Within r2SCAN molecular dynamics, one impact of a neutral 15 eV Ar atom on single-layer MoS2 (incident along the normal, aimed at a point 0.1 Å from the highest Mo atom, on a line that passes 1.77 Å from S at the top and 1.80 Å from S at the top, slab at 0 K, depths below the host's highest atom, negative above it) (remark: one trajectory, not a mean) is found to have a kinetic energy of the projectile (at 1.3 fs) of 15.02 eV, a kinetic energy of the projectile (at 8.9 fs) of 14.86 eV, a kinetic energy of the projectile (at 16.7 fs) of 13.73 eV, a kinetic energy of the projectile (at 25.1 fs) of 9.40 eV, a kinetic energy of the projectile (at 31.5 fs) of 4.66 eV and a kinetic energy of the projectile (at 43.4 fs) of 0.19 eV.

Within optB88-vdW//rev-vdW-DF2, the reaction ScCl3* + Al* → ScCl2* + AlCl* on Al/Sc-terminated Al3Sc(111) (remark: the same calculation in rev-vdW-DF2 missed its lab check) is found to have an activation barrier from the separately adsorbed reactants of 0.96 eV.

Within HSE06 ΔSCF on r2SCAN geometries, a Ga atom (neighbours O at 1.84, 1.85 and 1.86 Å; H at 1.59 Å; nearest metal Zn at 2.88 Å; 1.59 Å from the defect) at an O vacancy holding one H (charge -1; as H on metal; the missing O was bonded to 1 In and 2 Ga; nearest metals Ga at 1.6 Å, Ga at 1.8 Å, In at 2.3 Å, Zn at 3.2 Å and Zn at 3.2 Å) in amorphous InGaZnO4 of low density (4.75 g/cm³) (remark: not checked against measurements; a learned potential made the glass; metals trap two of the electrons, and in HSE06 such forms are almost never as stable as charge +1; without the cell's charged background, about 0.2 eV higher per unit of positive charge) is found to have a core-level Ga 2p binding-energy shift (relative to its element's mean in the defect-free film) of -0.31 eV.

Fluorine at an interstitial site neighboring fluorine substituting for carbon in 4H-carborundum (4H polytype, charge +1, spin 1/2, on the quasi-cubic site of C, about C1 symmetry, nucleus: F with 2 Si at 1.76 to 1.82 Å, part of the defect, 1.82 Å from the atom with the most spin) was studied in PBEsol on HSE06 geometries (remark: probably depends on the cell's size; in a test radical the isotropic part was over 25% off the all-electron value), where its isotropic ¹⁹F hyperfine coupling a equals 739 MHz and its axial ¹⁹F hyperfine coupling b (A∥ = a + 2b) equals 6.31 MHz.

dissociative electron attachment to gas-phase WHCl4 yielding WHCl3⁻ + Cl was studied in B2GP-PLYP-D3(BJ)//ωB97X-D3(BJ) (remark: not checked against measurements), where its thermochemical threshold energy at 0 K equals 1.21 eV.

Within r2SCAN+rVV10, the etch step (*Si)Ge(OH)3 → *Si(OH) + Ge(OH)2(g) (Ge(OH)2 leaving) on Si(111):H with one H per top Si (1.15 nm^2 surface supercell) (remark: not checked against measurements) is found to have a reaction energy (to the adsorbed products, before desorption) of 0.10 eV.

Within HSE06-D3(BJ)//r2SCAN+rVV10, the reaction N-H* + Hf(NEtMe)4 → N-Hf(NEtMe)3* + HNEtMe (Hf(NEtMe)4 = tetrakis(ethylmethylamido)hafnium) on AlN(0001) surface terminated by NH2 on three quarters of the top Al and by NH3 on the remaining quarter (simulation cell cross-section 1.00 nm²) (remark: r2SCAN+rVV10 missed its lab check on barriers; crowded by its periodic images; the polar slab has an unscreened field) is found to have an activation barrier (from the adsorbed state) of 1.04 eV and a transition-state energy (relative to the separated reactants) of 0.00 eV.

An In atom (neighbours O at 2.09, 2.15, 2.17 and 2.24 Å; H at 1.90 Å; nearest metal In at 3.21 Å; 1.9 Å from the defect) at an O vacancy holding one H (charge -1; as H on metal; the missing O was bonded to 4 In; nearest metals In at 2.1 Å, In at 2.3 Å, In at 2.3 Å, In at 2.6 Å and Ga at 3.1 Å) in amorphous In-Ga oxide (In:Ga = 1:1) was studied in LAK on r2SCAN geometries (remark: such values missed their lab check, which had only other elements; a learned potential made the glass; it may ionize in a larger cell; metals trap two of the electrons, and in HSE06 such forms are almost never as stable as charge +1), where its quadrupole coupling C_Q of ¹¹⁵In equals 335 MHz and its field-gradient asymmetry η equals 0.26.